- Rb2MgAt4 (space group I4/mmm): r²SCAN+rVV10 shifted to the HSE06 gap long-wavelength refractive index 1.98, ε<sub>inf</sub> 3.93, refractive index at 589 nm 2.08, long-wavelength birefringence 0.002, Δn at 589 nm 0.001, Abbe's number 12
- monoclinic O<sub>16</sub>P<sub>4</sub>Sb<sub>3</sub>V (space group Pm): r²SCAN+U shifted to the HSE06 gap long-wavelength refractive index 1.87, ε<sub>inf</sub> 3.50, refractive index at 589 nm 1.92, long-wavelength birefringence 0.089, Δn at 589 nm 0.105, optical absorption edge at 1 μm⁻¹ (direct transitions only) 3.83 eV
- Sn2Se3 (space group Pnma): r²SCAN+rVV10 shifted to the HSE06 gap long-wavelength refractive index 3.42, ε<sub>inf</sub> 11.7, refractive index at 589 nm 3.86, long-wavelength birefringence 0.073, Δn at 589 nm 0.154, optical absorption edge at 1 μm⁻¹ (direct transitions only) 0.88 eV
- TlGaTe2 (space group I4/mcm): r²SCAN+rVV10 shifted to the HSE06 gap long-wavelength refractive index 3.42, ε<sub>inf</sub> 11.7, refractive index at 589 nm 4.19, long-wavelength birefringence 0.149, Δn at 589 nm 0.499, optical absorption edge at 1 μm⁻¹ (direct transitions only) 1.37 eV